DFT results

Within WC, CaAg2S2 (#164) is found to have an effective mass of electrons of 0.14 mₑ.

Be2PbZnTe4 (#156) was studied in GGA-PBEsol (remark: doubtful: the gap is so narrow that the bands may be inverted), where its effective mass of electrons equals 0.49 mₑ.

Na2RaSiS4 (#121) was studied in OFR2, where its effective mass of electrons equals 0.49 mₑ.

Within r2SCAN+rVV10, Li2Bi2O2SSe (#99) is found to have an effective mass of electrons of 0.28 mₑ.

Within HISS, Y2C3N6 (#12) is found to have an effective mass of electrons of 0.79 mₑ.

SrPb2F6 (#71) was studied in GGA-PBEsol, where its effective mass of electrons equals 0.76 mₑ.

Al3B2As5 (#44) was studied in TM (remark: doubtful), where its effective mass of electrons equals 0.31 mₑ.

Within MS0, Sr2Lu2AgAuS6 (#38) is found to have an effective mass of electrons of 0.73 mₑ.

Mg2Hg2Zn3Te7 (#160) was studied in r²SCAN, where its effective mass of electrons equals 0.08 mₑ.

Within HSE, FrCsBr2Cl2 (P-1) is found to have an effective mass of electrons of 1.21 mₑ.

Sr3Se2Te (#164) was studied in N12, where its effective mass of electrons equals 0.37 mₑ.

Within GGA-PBEsol, CdAlPSe (R3m) is found to have an effective mass of electrons of 0.12 mₑ.

Within LDA, YTaN2O (#42) is found to have an effective mass of electrons of 0.41 mₑ.

Pb3Sn2SeTe4 (#107) was studied in r²SCAN, where its effective mass of electrons equals 0.49 mₑ.

MgZn3W4O16 (#3) was studied in LDA, where its effective mass of electrons equals 1.36 mₑ.

Within HLE17, ScLiSe2 (#160) is found to have an effective mass of electrons of 1.12 mₑ.

Ag2SnTeO6 (#146) was studied in r2SCAN+D3(BJ)-ATM, where its effective mass of electrons equals 0.25 mₑ.

Cd2HgZnSe2S2 (#25) was studied in OFR2, where its effective mass of electrons equals 0.07 mₑ.

Within r2SCAN+rVV10, Mg6SnO8 (#225) is found to have an effective mass of electrons of 0.36 mₑ.

Within r²SCAN, RbN3 (R-3m) is found to have an effective mass of electrons of 0.94 mₑ.

CsGaPH (#156) was studied in LDA, where its effective mass of electrons equals 0.14 mₑ.

AgHg2ScSe4 (#121) was studied in r²SCAN, where its effective mass of electrons equals 0.21 mₑ.

CsLiTeCl6 (#149) was studied in r²SCAN, where its effective mass of electrons equals 2.06 mₑ.

Rb2TaSBr5 (#107) was studied in rev-vdW-DF2 (remark: doubtful), where its effective mass of electrons equals 1.18 mₑ.

CdSnGe2O6 (#146) was studied in vdW-DF3-opt2 (remark: doubtful: it relaxed to a cell whose proportions differ from the given one's by over 8%), where its effective mass of electrons equals 0.84 mₑ.

Within GGA-PBEsol, AlInSiS (#9) (remark: doubtful) is found to have an effective mass of electrons of 0.27 mₑ.

YTlTeS (C2/m) was studied in GGA-PBEsol (remark: doubtful), where its effective mass of electrons equals 0.65 mₑ.

SrAl2S4 (I422) was studied in LMBJ, where its effective mass of electrons equals 0.56 mₑ.

Within HSE06+D3(BJ), In2Ga2Se3Te (R3m) is found to have an effective mass of electrons of 0.12 mₑ.

Y2ScInN4 (#160) was studied in GGA-PBEsol, where its effective mass of electrons equals 0.36 mₑ.

Within r2SCAN+D3(BJ), Zr3TiF8 (R3m) (remark: doubtful) is found to have an effective mass of electrons of 3.62 mₑ.

Within r²SCAN, Cd2HgS2Te (#119) is found to have an effective mass of electrons of 0.07 mₑ.